Simulation summary

Calculations on BiCl$_{5}$ (bismuth chloride) in P6$_{3}$/mmc, hexagonal with PBE0 yield a calculated energy gap of 2.51 eV.
Calculations on SnSi3 in P3m1 with r2SCAN yield a volume of 23.4 Å³/atom.